Calculated properties

LC-ωPBE-D3(BJ)/SMD//B3LYP-D4 with no outer waters gives the aqueous conversion of [In(C2O4)3]³⁻ (distorted octahedral, singlet, ligand bound by 6 carboxyl O) to [In(C2O4)3(H2O)]³⁻ (capped trigonal prismatic, singlet, ligand bound by 6 carboxyl O) (balanced by liquid water; ligand, in any protonation state: oxalate) (remark: not checked against measurements) a Gibbs energy change under standard-state conditions at 25 °C of 28.4 kJ/mol. LC-ωPBE-D3(BJ)/SMD//B3LYP-D4 with no outer waters predicts that the aqueous conversion of [Co(C2HO4)(H2O)5]⁺ (octahedral, quartet, ligand bound by 1 carboxyl O, protonated at carboxyl O) to [Co(C2HO4)(H2O)4]⁺ (octahedral, quartet, ligand bound by 2 carboxyl O, protonated at carboxyl O) (balanced by liquid water; ligand, in any protonation state: oxalate) (remark: not checked against measurements) has a Gibbs energy change under standard-state conditions at 25 °C of -15.5 kJ/mol. PBE0-D3(BJ)/SMD//B3LYP-D4 with no outer waters gives the aqueous conversion of [Ag(C3H4N2)(OH)] (linear, singlet, ligand bound by 1 ring N, protonated at ring N) to [Ag(C3H3N2)(H2O)] (linear, singlet, ligand bound by 1 ring N) (balanced by liquid water; ligand, in any protonation state: pyrazole) (remark: not checked against measurements) a Gibbs energy change under standard-state conditions at 25 °C of 10.3 kJ/mol. LC-ωPBE-D3(BJ)/SMD//B3LYP-D4 with no outer waters gives the aqueous conversion of [Mn(NH3)2(H2O)4]²⁺ (octahedral, sextet) to [Mn(NH3)2(H2O)3]²⁺ (trigonal bipyramidal, sextet) (water gained or lost referenced to the liquid) (remark: not checked against measurements) a Gibbs energy change under standard-state conditions at 25 °C of 9.4 kJ/mol. ωB97M-V/SMD//B3LYP-D4 with 12 explicit outer waters and a learned potential's vibrations predicts that the aqueous conversion of [ReO3(HO2)(H2O2)(H2O)] (octahedral, singlet, ligand bound by 1 O and 1 OH, protonated at O ×2 and coordinated O) to [ReO2(HO2)(O2)(H2O)] (octahedral, singlet, ligand bound by 3 O, protonated at O) (balanced by liquid water; ligand, in any protonation state: peroxide) (remark: not checked against measurements; unsure by about 10 kJ/mol) has a Gibbs energy change under standard-state conditions at 25 °C of 30.0 kJ/mol. ωB97M-V/SMD//B3LYP-D4 with no outer waters predicts that the aqueous conversion of [Cu(C4H5NO4)(H2O)]⁻ (distorted T-shaped, singlet, ligand bound by 1 amine N and 1 carboxyl O) to [Cu(C4H6NO4)(OH)]⁻ (linear, singlet, ligand bound by 1 carboxyl O, protonated at amine N) (balanced by liquid water; ligand, in any protonation state: iminodiacetate) (remark: not checked against measurements) has a Gibbs energy change under standard-state conditions at 25 °C of 16.3 kJ/mol. LC-ωPBE-D3(BJ)/SMD//B3LYP-D4 with no outer waters predicts that the aqueous conversion of [Cu(C2H4N4)(OH)(H2O)3]⁺ (square pyramidal, doublet, ligand bound by 1 ring N, protonated at ring N) to [Cu(C2H3N4)(H2O)4]⁺ (square pyramidal, doublet, ligand bound by 1 ring N) (balanced by liquid water; ligand, in any protonation state: 3-amino-1,2,4-triazole) (remark: not checked against measurements) has a Gibbs energy change under standard-state conditions at 25 °C of 12.3 kJ/mol. ωB97M-V/SMD//B3LYP-D4 with no outer waters predicts that the aqueous conversion of [Ca(H3SiO4)(H2O)6]⁺ (pentagonal bipyramidal, singlet, ligand bound by 1 O, protonated at O ×3) to [Ca(H3SiO4)(H2O)5]⁺ (octahedral, singlet, ligand bound by 1 O, protonated at O ×3) (balanced by liquid water; ligand, in any protonation state: silicate) (remark: not checked against measurements) has a Gibbs energy change under standard-state conditions at 25 °C of -0.7 kJ/mol. ωB97M-V/SMD//B3LYP-D4 with no outer waters gives the aqueous conversion of [Cd(C3H4N2)(H2O)5]²⁺ (octahedral, singlet, ligand bound by 1 ring N, protonated at ring N) to [Cd(C3H4N2)(H2O)4]²⁺ (trigonal bipyramidal, singlet, ligand bound by 1 ring N, protonated at ring N) (balanced by liquid water; ligand, in any protonation state: pyrazole) (remark: not checked against measurements) a Gibbs energy change under standard-state conditions at 25 °C of 7.6 kJ/mol. PBE0-D3(BJ)/SMD//B3LYP-D4 with no outer waters predicts that the aqueous conversion of [PbF2(H2O)] (distorted trigonal pyramidal, singlet) to [PbF2(H2O)2] (seesaw, singlet) (water gained or lost referenced to the liquid) (remark: not checked against measurements) has a Gibbs energy change under standard-state conditions at 25 °C of 9.4 kJ/mol. PBE0-D3(BJ)/SMD//B3LYP-D4 with no outer waters gives the aqueous conversion of [In(NH3)3(OH)(H2O)2]²⁺ (octahedral, singlet) to [In(NH3)3(OH)(H2O)]²⁺ (trigonal bipyramidal, singlet) (balanced by liquid water) (remark: not checked against measurements) a Gibbs energy change under standard-state conditions at 25 °C of 8.3 kJ/mol. PBE0-D3(BJ)/SMD//B3LYP-D4 with no outer waters gives the aqueous conversion of [In(C2H6O7P2)(OH)(H2O)3] (octahedral, singlet, ligand bound by 2 phosphoryl O, protonated at alcohol O and phosphoryl O ×2) to [In(C2H5O7P2)(H2O)4] (pentagonal bipyramidal, singlet, ligand bound by 3 phosphoryl O, protonated at alcohol O and phosphoryl O) (balanced by liquid water; ligand, in any protonation state: 1-hydroxyethane-1,1-diphosphonate) (remark: not checked against measurements) a Gibbs energy change under standard-state conditions at 25 °C of 26.4 kJ/mol.